Calculated properties

Compound  System  Functional  Remark  Result
N_O in amorphous In-Zn oxide (In:Zn = 2:1)  O site, host d(O–In) = 2.11, 2.14, 2.16 Å and d(O–Zn) = 2.39 Å, E_F = E_CBM, μ = ½E(N2) and ½E(O2)  DD-PBE0  a learned potential made the glass; not checked against measurements, and a related check on crystals missed; one site in one model  energy required to form the defect in charge state +1 5.33 eV; energy required to form the defect in charge state -1 4.70 eV
Sc(N(CH3)2) adsorbate on the Al3Sc(111) slab with a terminating layer of Al and Sc  -  RPBE//rev-vdW-DF2  the same calculation in rev-vdW-DF2 missed its lab check  E_form using solid Sc and CH4, NH3 and H2 gases as references 1.67 eV
SiHN(C(CH3)(NCH3))(CH3) adsorbed on Co/Si-terminated CoSi(100)  -  RPBE//rev-vdW-DF2  the same calculation in rev-vdW-DF2 missed its lab check  formation energy referenced to gas-phase CH4, NH3, SiH4 and H2 4.62 eV
atomic Rh adsorbed on Rh(111)  -  rev-vdW-DF2  this method missed its lab check  formation energy referenced to solid Rh 1.55 eV